First-principles data

Compound & System & Theory & Remark & Saddle-point energy relative to the isolated reactants [eV] & Activation barrier relative to the adsorbed state [eV] & Inhibitor-induced shift in transition-state energy (inhibited minus uninhibited surface, each at its best site) [eV] \\
\hline
pristine W(110) & reaction HfCl4 → HfCl3* + Cl* at a full inhibitor layer of pyridine (bound by pyridine → C5H4N* + ½ H2; 4.7 per nm²), less one molecule per cell,, 1.48 nm² cell & r2SCAN+rVV10 & not checked against measurements; a higher saddle may lie on the way; the inhibitors move aside, over an unknown barrier & -1.12 & 1.90 & 1.90 \\
amorphous SiO2 with 4.1 OH per nm² & reaction O-H* + HfCp(NMe2)3 → O-Hf(C5H5)(NMe2)2* + HNMe2 (HfCp(NMe2)3 = (cyclopentadienyl)tris(dimethylamido)hafnium) at a full inhibitor layer of butyl(dimethylamino)dimethylsilane (bound by SiMe2(nBu)(NMe2) + H* → SiC6H15* + C2H7N; 2.1 per nm²), less one molecule per cell,, 1.45 nm² cell & ωB97M-V//r2SCAN+rVV10 & not checked against measurements; an unconfirmed saddle; one patch of a glass that a learned potential made; the slab has a lower form & -0.92 & 0.16 & 0.79 \\